Crystal	Space group	Functional	Remark	Energy of mixing from Be2CdSe3 and Mg2CdSe3 in the Cc structure [meV/atom]
Mg3BeCd2Se6	P1	TPSSh	doubtful: it includes the strain energy of another functional's geometry	13.94